First-principles data

two-atom system of uncharged Cr and Sn in free space, lowest electronic state found, relative to the separate atoms
functional: scalar-relativistic Hartree-Fock
remark: not checked against measurements
interaction energy (2.2 Å apart): 1.070 eV
interaction energy (2.4 Å apart): 0.033 eV

interstitial Zn in amorphous MgAl2O4, Fermi level at mid-gap
functional: DD-PBE0 on r²SCAN geometries
remark: not checked against measurements; a learned potential made the glass
most stable charge state: 2 e